Crystal, Symmetry, System, Theory, Remark, Zero phonon line (hole capture at charge -1) [eV], Relaxation energy (hole capture at charge -1) [eV], Mean phonon energy (hole capture at charge -1) [meV], Classical barrier to nonradiative capture (hole capture at charge -1) [eV], Emission peak if radiative (hole capture at charge -1) [eV], Emission width at 300 K (hole capture at charge -1) [eV]
Si2CN4, "Aea2, No. 41", Pt interstitial, HSE06 hybrid DFT, a lower state may be missing; a charge may not be stable; this method missed its lab check on levels, 3.77, 1.63, 86, 0.71, 2.14, 0.91